Computed values

According to PBEsol, neutral manganese on the aluminum site in AlMnSc (#74) (pure-element reservoirs, 36-atom supercell) (remark: doubtful: the cells may be in different spin or electronic states, so their differences needn't come from the stated change) has a ΔE_f of 0.00 eV.